When a regular Si-Si bond with added S (charge 0; 1.5 Å into the Si from the interface; nearest its centre are S at 0.8 Å, Si at 1.8 Å and Si at 1.8 Å) in a stack of SiO$_2$ film on the Si(001) substrate in model 3 is calculated with PBEsol on HSE06 geometries (remark: atoms' shifts narrowly missed their lab check; one small model of the interface), the initial-state Si 2p binding energy shift due to the defect, for a single atom 4.0 Å from the defect centre is 0.13 eV, the initial-state O 1s binding energy shift due to the defect, for a single atom 4.4 Å from the defect centre is 0.03 eV, the initial-state O 1s binding energy shift due to the defect, for a single atom 5.2 Å from the defect centre is -0.07 eV and the initial-state Si 2p binding energy shift due to the defect, for a single atom 5.2 Å from the defect centre is 0.08 eV.